Computed values

formula; symmetry; case; theory; remark; result
Cu(111) (clean surface); -; "reaction [C4H10N]* + HfCp(NMe2)3 → NMe2* + [C4H10N]Hf(C5H5)(NMe2)2 (HfCp(NMe2)3 = (cyclopentadienyl)tris(dimethylamido)hafnium) at a full inhibitor layer of butylamine (bound by BuNH2 → C4H10N* + ½ H2; 6.1 per nm²), less one molecule per cell,, 1.48 nm² surface unit cell, gas-phase pressure of 10 Pa"; transition-state theory on optB88-vdW//r2SCAN+rVV10; "not checked against measurements; a higher saddle may lie on the way; an inhibitor lifts off the surface, over an unknown barrier; from a constrained structure, not a true saddle; includes a rearrangement of the surface; the top may be a constrained point on the way into the layer; with estimated vibrations"; "log10 of the net rate per site in s⁻¹ at 150 °C, ignoring competing reactions -24.1; log10 of the net rate per site in s⁻¹ at 250 °C, ignoring competing reactions -20.0; log10 of the net rate per site in s⁻¹ at 350 °C, ignoring competing reactions -17.2"
gas-phase reaction SiHMe3 → SiMe2 + CH4; -; -; transition-state theory on ωB97M-V//PBE0-D3(BJ); not checked against measurements; "log10 of the high-pressure-limit rate constant in s⁻¹ at 200 °C -21.5; log10 of the high-pressure-limit rate constant in s⁻¹ at 300 °C -15.3; log10 of the high-pressure-limit rate constant in s⁻¹ at 400 °C -11.0"
ordered Hf₀.₅Zr₀.₅O₂; Pc, #7; N(O), polar orthorhombic phase, Hf and Zr in alternate (001) planes, charge +2, spin 1/2, on the O site with 2 Hf and 1 Zr at a mean 2.11 Å, about C1 symmetry, nucleus: Zr with 6 O at 2.05 to 2.23 Å and 1 N at 2.22 Å, 2.22 Å from the atom with the most spin; DD-PBE0 on HSE06 geometries; the isotropic part lacks core polarization; b(⁹¹Zr) (axial hf coupling, A∥ = a + 2b) -0.23 MHz
single W atom on suspended single-layer 1H-WSe₂ with one V_Se in the top face; -; -; r2SCAN+rVV10; "not checked against measurements; from below, a trap on the path costs more to leave; assumes that the spin changes freely"; "top-to-bottom penetration barrier (Eb) from the as-landed adsorbed state 3.88 eV; ΔE‡ for upward passage through the sheet, relative to the landing site on the lower face 0.44 eV"
adsorbate-free Cu₂O(111); -; ordered monolayer of the phosphonic acid C10H6F17O3P (R-PO(OH)2 → RPO3H* + H*, R = 1H,1H,2H,2H-perfluorodecyl, H* on a surface anion), 2-molecule cell, 2.15 molecules/nm²; r2SCAN+rVV10 on rev-vdW-DF2 geometries; "not checked against measurements; a non-stoichiometric surface may be more stable; a proton has passed between the heads, so the equation gives their average form; includes a rearrangement of the surface"; reaction energy per molecule relative to the uncoated surface and gas-phase molecules (negative = favorable) -3.26 eV
a-InGaZnO₄ (cooling rate 3 K/ps); -; "O atom (bonded to 1 In, 1 Ga and 1 Zn; to 1 In, 1 Ga and 2 Zn without the defect; 2.25 Å from the defect) at an O vacancy (charge +2; the missing O was bonded to 1 In, 1 Ga and 2 Zn; nearest metals Zn at 2.2 Å, In at 2.5 Å, Ga at 2.7 Å, Zn at 3.0 Å and In at 3.5 Å)"; r²SCAN; "not checked against measurements; a learned potential made the glass; includes a lasting rearrangement of the glass; without the cell's charged background, about 0.2 eV higher per unit of positive charge; with the core hole its sign may differ"; "O 1s binding energy shift in the initial-state approximation, relative to the O mean in the pristine film -0.42 eV; change in the atom's initial-state O 1s binding energy on introducing the defect 0.49 eV"
N_Ir defect 3.5 Å beneath the Si-terminated (011) surface of IrSi; -; lattice parameters b < a < c, N moves off the lattice site on relaxation; r2SCAN+rVV10 on rescaled rev-vdW-DF2 geometries; "the same calculation in rev-vdW-DF2 missed its lab check on pure metals; a whole plane shifted sideways, so it may depend on the slab's size"; formation energy of substitutional N at the Ir site relative to NH₃(g) − 3/2 H₂(g) and Ir(s) 2.76 eV
monoclinic (P21/c) HfO2 with Gd on 6.25% of the cation sites and compensating vacancies on 1.56% of the O sites; -; clamped to the polar phase's (001) plane at +3% biaxial strain, in its own lowest orientation, one quasi-random Hf30Gd2O63 cell; r2SCAN+rVV10; -; "Gd effective coordination number 6.7; average bond length of Gd 2.300 Å; Hf effective coordination number 6.5; average bond length of Hf 2.128 Å; O effective coordination number 3.4; average bond length of O 2.136 Å"